First-principles data

At the rVV10 level, C8H6Cl4 (P-1) shows a ΔHf of -0.21 eV atom⁻¹.
According to PBEsol, Cu6TiHf3 (Amm2) (on the lattice of Hf3TiPt6) has a net spin moment of 0.09 Bohr magnetons per atom.
According to r2SCAN+D4, C2H12Ga2N2 (P21/c) has a volume per atom of 9.4 Å3/atom.
At the r2SCAN-L level, molybdenum disulfide (R-3m) shows a DOS near EF (about ±0.2 eV) of 0.445 states/eV per atom and a mean Fermi velocity ⟨vF⟩ of 3.718 10⁵ m/s.